DFT results

CsIrCl$_5$ [P2/c] / a test of r²SCAN+rVV10's magnetic order (no splitting calculated) / average altermagnetic splitting ⟨ΔE⟩ from HSE06: 0.000 eV
NiMnF4 [P-421m] / a study of an altermagnet's splitting in HSE06 (with r²SCAN's k-mesh correction) (remark: from a coarse k-mesh) / average altermagnetic splitting ⟨ΔE⟩ from HSE06: 0.053 eV
MnTiO$_4$ [I4$_1$/a] / a study of an altermagnet's splitting in HSE06 (with r²SCAN+U's k-mesh correction) (remark: from a coarse k-mesh) / average altermagnetic splitting ⟨ΔE⟩ from HSE06: 0.025 eV
Cu$_2$CrO$_5$ [I4$_1$/a] / a study of an altermagnet's splitting in HSE06 (with r²SCAN's k-mesh correction) / average altermagnetic splitting ⟨ΔE⟩ from HSE06: 0.087 eV
Li$_3$NiFe$_2$F$_{12}$ [I4$_1$md] / a test of r²SCAN+U's magnetic order (no splitting calculated) / average altermagnetic splitting ⟨ΔE⟩ from HSE06: 0.000 eV
Li$_2$ReO$_4$ [Cmce] / a study of an altermagnet's splitting in HSE06 (with r²SCAN's k-mesh correction) / average altermagnetic splitting ⟨ΔE⟩ from HSE06: 0.006 eV
Mg$_4$Co$_2$GeO$_8$ [P3m1] / a test of r²SCAN+U's magnetic order (no splitting calculated) / average altermagnetic splitting ⟨ΔE⟩ from HSE06: 0.000 eV
Co2(AsO4)(OH) [Pnnm] / a study of an altermagnet's splitting in HSE06 (with r²SCAN+U's k-mesh correction) (remark: from a coarse k-mesh) / average altermagnetic splitting ⟨ΔE⟩ from HSE06: 0.005 eV